DFT results

When RuOF3 [P4_2/mnm, no. 136] is calculated with r²SCAN, the net magnetic moment μ is 0.00 μ_B/atom. When BaCaCl4 [P2_1/c, no. 14] is calculated with r²SCAN+rVV10, the net magnetic moment μ is 0.00 μ_B/atom. When Pb4SnTeS4 [R3m, no. 160] is calculated with r²SCAN+rVV10, the D_calc is 7.34 g/cm³, the energy relative to the most stable decomposition products is 28 meV/atom and the cohesive energy is 3.65 eV/atom. We ran r²SCAN on TmPd2Ge2 [I4/mmm, no. 139] and found that its ΔE_f is -0.79 eV/atom. Experimentally, CaFe2O4 (Pnma) has a formation enthalpy of -1476.5 kJ/mol (298 K). When CaFe2O4 [P2/m, no. 10] is calculated with r²SCAN, the ΔE_f is -2.03 eV/atom. When BaLuFe4O7 [P1] is calculated with r²SCAN+U (remark: the magnetic order is undecided), the maximum local moment m_max is 3.72 Bohr magnetons, the magnetic polarization J is 0.07 T and the ferromagnetic stabilization energy relative to the lowest competing magnetic order is -52 meV per magnetic atom. We ran rev-vdW-DF2 on vacancy-ordered double perovskite Cs2PtBr6 [Fm-3m] and found that its energy required to release solid Br is 0.60 eV per Br atom. We ran r²SCAN on Sc2Al3Si [Amm2, no. 38] and found that its D_calc is 3.03 g/cm³, its energy relative to the most stable decomposition products is 210 meV/atom, its cohesive energy is 4.32 eV/atom and its Fermi-level density of states is 0.46 per eV per atom.